First-principles data

| compound | case | method | remark | log10 θeq of the intact molecule at 250 °C, neglecting reactions |
|---|---|---|---|---|
| clean W(110) surface | tetrakis(ethylmethylamido)hafnium adsorbed on a full inhibitor layer of acetylacetone (enol) (bound by Hacac → C5H7O2* + ½ H2; 2.7 per nm²), less one molecule per cell,, lateral cell area 1.48 nm², under 10 Pa of gas | transition-state theory on r2SCAN+rVV10 | not checked against measurements; with estimated vibrations | -7.1 |
| amorphous TiO2 with 4.1×10¹⁴ OH/cm² | TiCl4 adsorbed on a full inhibitor layer of bis(dimethylamino)dimethylsilane (bound by SiMe2(NMe2)2 + H* → SiC4H12N* + C2H7N; 2.0 per nm²), less one molecule per cell,, lateral cell area 1.46 nm², under 10 Pa of gas | transition-state theory on optB88-vdW//r2SCAN+rVV10 | not checked against measurements; one patch of a glass that a learned potential made; with estimated vibrations | -2.6 |
| amorphous Si3N4 with 4.3×10¹⁴ cm⁻² NH2 and 4.3×10¹⁴ cm⁻² NH | Mo(CO)6 adsorbed on a full inhibitor layer of benzenethiol (bound by PhSH + NH2* → C6H5S* + NH3; 3.4 per nm²), less one molecule per cell,, lateral cell area 1.16 nm², under 10 Pa of gas | transition-state theory on ωB97M-V//r2SCAN+rVV10 | not checked against measurements; one patch of a glass that a learned potential made; the slab has a lower form; with estimated vibrations | -8.3 |
| bare C54-TiSi2(001) | MoF6 adsorbed, 1.57 nm² cell, gas at 10 Pa | transition-state theory on rev-vdW-DF2//r2SCAN+rVV10 | not checked against measurements; a lower, reacted state exists; includes a rearrangement of the surface; the adsorbed molecule has a nearly broken bond; the slab has a lower form | 0.0 |